Crystal  Symmetry  System  Theory  Remark  Surface energy σ [J m-2]  measured
cubic Cu  Fm-3m  (111) surface, film thickness 4.1 Å  EAM (force field)  -  1.24  Cu (Fm-3m): mean surface energy 1.78 J/m²
monoclinic Au4O3S3  C2  (100) surface, film thickness 12.9 Å  DFT-LDA  -  1.27  -
orthorhombic PbHgLa2Si2  Imm2  (010) surface, film thickness 9.1 Å  GGA-PBEsol  -  0.73  -
rhombohedral Zn3HgCdS5  R3m  (11-20) surface, film thickness 7.8 Å  GGA-PBE  doubtful: it includes the strain energy of another functional's geometry  0.25  -
TiO2(B)  C2/m  (100) surface, film thickness 5.8 Å  vdW-DF-cx  doubtful: it includes the strain energy of another functional's geometry  1.74  TiO2 (rutile, P42/mnm): mean surface energy 2.2 J/m² (calorimetry)
Na2Au  I4/mcm  (101) surface, 4.3 Å film  vdW-DF-cx  doubtful: it includes the strain energy of another functional's geometry  0.54  -
alpha-cristobalite SiO2  P4_12_12  (001) surface, film thickness 5.3 Å  PW91  doubtful: it includes the strain energy of another functional's geometry  1.99  SiO2 (amorphous): mean surface energy 0.259 J/m² (296 K, surface in air, HF solution calorimetry)
alpha′-InAg3  Pm-3m  (111) surface, film thickness 4.9 Å  PET-OMAD-S (machine-learned potential)  -  0.78  -
tetragonal NiPdGe  P4/nmm  (001) surface, film thickness 6.2 Å  SevenNet-l3i5 (machine-learned potential)  -  1.19  -
tetragonal Bi2O2S  I4/mmm  (100) surface, film thickness 3.8 Å  SCAN  doubtful: it includes the strain energy of another functional's geometry  0.43  -
orthorhombic NiPd  Pmmn  (001) surface, film thickness 16.2 Å  EAM (force field)  -  1.76  -
trigonal Cd3SSe2  P-3m1  (10-10) surface, film thickness 10.2 Å  MACE-MPA-0 (machine-learned potential)  -  0.43  -
rhombohedral MoW3  R-3m  (0001) surface, film thickness 5.5 Å  r²SCAN  doubtful: it includes the strain energy of another functional's geometry  3.67  -
orthorhombic NiFe3B2  Fmm2  (110) surface, film thickness 3.6 Å  MACE-MPA-0 (machine-learned potential)  -  2.50  -
NbMoSi4  Cmmm  (100) surface, 9.2 Å film  GGA-PBE  -  2.03  -
tetragonal SnSiO4  P-42_1m  (100) surface, film thickness 6.8 Å  rigid-ion Morse (force field)  -  1.56  -